According to DFT (r2SCAN), SrVO₃ [#194] has a ρ_calc of 5.19 g/cm³, a formation energy ΔE_cp relative to the most competing phases of 56 meV/atom, a cohesive energy (E_coh) of 5.98 eV atom⁻¹ and an electronic DOS g(E_F) of 0.24 per eV per atom. At the DFT (r2SCAN) level, V2GeAs [P21/m] shows a ρ_calc of 6.49 g/cm³, a formation energy ΔE_cp relative to the most competing phases of 103 meV/atom, a cohesive energy (E_coh) of 4.42 eV atom⁻¹ and an electronic DOS g(E_F) of 0.32 per eV per atom. At the r2SCAN+rVV10 level, NiZnAsBr [#6] shows a ρ_calc of 5.86 g/cm³, a formation energy ΔE_cp relative to the most competing phases of 38 meV/atom, a cohesive energy (E_coh) of 3.30 eV atom⁻¹ and an electronic DOS g(E_F) of 0.24 per eV per atom. At the r2SCAN+rVV10 level, CoSb₂Te₅ [#164] shows a ρ_calc of 6.90 g/cm³, a formation energy ΔE_cp relative to the most competing phases of 136 meV/atom, a cohesive energy (E_coh) of 2.90 eV atom⁻¹ and an electronic DOS g(E_F) of 0.31 per eV per atom.